Simulation summary

NbCu2Zn3 [P4/mmm], (110) surface, 8.0 Å film by HSE06 → electronic DOS in a window of about ±0.2 eV centered on the Fermi energy 0.360 states/eV per atom
Ag₂CuSbSe₄ [I-42m], (100) surface, slab thickness = 11.5 Å by r²SCAN → electronic DOS in a window of about ±0.2 eV centered on the Fermi energy 0.473 states/eV per atom
La₂Pt₆Zn, (0001)-cut slab, thickness t ≈ 12 Å (ordered-cell indices), Ir substitution at the outermost Pt sites by GGA-PBEsol → electronic DOS in a window of about ±0.2 eV centered on the Fermi energy 1.018 states/eV per atom
Bi₂Pd₄Sr, (001)-cut slab, thickness t ≈ 11 Å (ordered-cell indices), Sb substitution at the outermost Bi sites by LDA → electronic DOS in a window of about ±0.2 eV centered on the Fermi energy 0.625 states/eV per atom
Ga₃YZn, (100)-cut slab, thickness ~8 Å, Sn replacing the outermost Ga atoms by HSEsol (remark: doubtful) → electronic DOS in a window of about ±0.2 eV centered on the Fermi energy 0.288 states/eV per atom
O₆PtRa₂Sr [Fm-3m] by HSE03 → electronic DOS in a window of about ±0.2 eV centered on the Fermi energy 0.998 states/eV per atom
TiAuAl [P-6m2] by HSE06 → electronic DOS in a window of about ±0.2 eV centered on the Fermi energy 0.470 states/eV per atom, average band velocity magnitude at EF 4.666 10⁵ m/s
Mg₅Pd₆Sn [P2/m], (001) surface, slab thickness = 19.9 Å by r2SCAN+rVV10 → electronic DOS in a window of about ±0.2 eV centered on the Fermi energy 0.396 states/eV per atom